Computed values

Task: estimate the r2SCAN+SOC result for Mo4Hf2CN5 (C2, monoclinic).
Answer: DOS within ~0.4 eV of E_F 0.356 states/eV per atom

Task: estimate the r²SCAN result for Zr4ZnGa (I422).
Answer: DOS within ~0.4 eV of E_F 0.918 states/eV per atom

Task: estimate the OFR2 result for AuCa2Sr (P4/mmm, tetragonal).
Answer: DOS within ~0.4 eV of E_F 0.887 states/eV per atom

Task: estimate the WC result for AlAg (Pm-3m, cubic) (remark: doubtful).
Answer: DOS within ~0.4 eV of E_F 0.451 states/eV per atom

Task: estimate the WC result for zinc replacing platinum (ZnPt) (next to 4 Ag and 8 Pt) in AgPt6Zr (P4/mmm, tetragonal) (4.17% Zn).
Answer: DOS within ~0.4 eV of E_F 0.712 states/eV per atom

Q: What does r²SCAN give for PtPdTi2 (C2/m, monoclinic)?
A: The DOS within ~0.4 eV of E_F is 0.973 states/eV per atom and the mixing energy relative to TiPt and TiPd in the Pmma structure is -12.70 meV atom⁻¹.

Q: What does r²SCAN give for a neutral missing magnesium atom (VMg) (site 1 of 2) in Ni2CuMg5O8 (P4/mmm, tetragonal) (32-atom cell) (remark: doubtful)?
A: The DOS within ~0.4 eV of E_F is 0.147 states/eV per atom, the spin polarization near the Fermi level is 64.57 %, the total spin magnetic moment of the cell is 4.694 Bohr magnetons and the highest spin moment of any atom is 1.567 Bohr magnetons.

Q: What does LDA give for a neutral missing aluminum atom (VAl) in AlZnY2 (Fm-3m, cubic) (32-atom cell)?
A: The DOS within ~0.4 eV of E_F is 0.801 states/eV per atom.

Task: estimate the r2SCAN+D3(BJ) result for Bi3Ni4Hf4Sb (Fmm2, orthorhombic) (remark: doubtful: the average over energy may be far from the value at the Fermi level itself, and can even change the other way).
Answer: DOS within ~0.4 eV of E_F 0.544 states/eV per atom

Q: What does r²SCAN give for a neutral missing iron atom (VFe) (next to 13 Fe and 1 Rh) in RhFe7 (R-3m, rhombohedral) (32-atom cell)?
A: The DOS within ~0.4 eV of E_F is 0.642 states/eV per atom, the spin polarization near the Fermi level is -53.29 %, the total spin magnetic moment of the cell is 78.46 Bohr magnetons and the highest spin moment of any atom is 3.044 Bohr magnetons.

Task: estimate the optB88-vdW result for a neutral missing tin atom (VSn) (8-fold site) in Sn2Pt3 (Cmcm, orthorhombic) (30-atom cell).
Answer: DOS within ~0.4 eV of E_F 0.406 states/eV per atom

Task: estimate the r²SCAN result for neutral boron on the phosphorus site (BP) (site 1 of 6) in AlB7P6As2 (P3m1, trigonal) (48-atom cell).
Answer: DOS within ~0.4 eV of E_F 0.067 states/eV per atom